| compound | space group | system | functional | remark | formation energy [eV per atom] | expt. |
|---|---|---|---|---|---|---|
| 15R-zinc(II) sulfide | - | - | DFT (LDA) | doubtful: it includes the strain energy of another functional's geometry | -0.87 | ZnS (F-43m): formation enthalpy -205.98 kJ/mol (298 K, more stable of two crystalline forms) |
| Mn3PtC | P-4m2 | - | DFT-r2SCAN | - | -0.37 | - |
| HfS6Sr | - | nanosheet | PET-OMAD-S (machine-learned potential) | - | -0.94 | - |
| orthorhombic GePd2Si | Pmn21, no. 31 | - | MS2 | doubtful: it includes the strain energy of another functional's geometry | -0.49 | - |
| B1 lanthanum nitride | - | - | WC | - | -1.40 | formation enthalpy -72 kcal/mol (NaCl type) |
| orthorhombic Li3Se2Tl | Cmme, no. 67 | - | rSCAN | doubtful: it includes the strain energy of another functional's geometry | -0.85 | - |
| tetragonal Co3GaGeMn3 | P4mm, no. 99 | - | DFT-PBE | doubtful: it includes the strain energy of another functional's geometry | -0.04 | - |
| trigonal GaIn3N4 | P3m1, no. 156 | - | DFT-PBE | - | 0.00 | - |